DFT results

Task: estimate the r2SCAN meta-GGA result for the indium(III) phosphide(110) surface (F4̄3m, #216) (In atom 2.22 Å beneath the outermost atom of a relaxed 1×1 slab, In–P-terminated on both sides, thickness 18.8 Å, interlayer spacing 2.09 Å at the cleavage plane).
Answer: outward relaxation relative to the bulk-terminated position 0.09 angstrom, in-plane displacement from the bulk position 0.01 angstrom, net Bader charge 0.92 e and minimum In-P distance 2.564 angstrom

Task: estimate the r2SCAN-D4//ωB97X-D3(BJ) result for gaseous TiMeCl⁻ (doublet, anion of: chloro(methyl)titanium) (remark: a ground state's spin is unsure).
Answer: electronic energy difference E(quartet) − E(doublet) -0.11 eV